Q: What does r²SCAN+rVV10 give for an isolated slab with 8 metal-atom layers built from bulk P42/nmc ZrO2 in the (112) orientation (indexed on a 3.6 × 3.6 × 5.2 Å cell, with 4 H2O taken up on each face per 37 Å² cell) (remark: the same calculation in HSE06 missed its lab check; it may have no barrier to the lower form; sensitive to the arrangement of H; only metastable; the k-mesh can miss a band edge)?
A: The ionisation energy I from bulk Ev (mean of top and bottom faces) is 6.37 eV.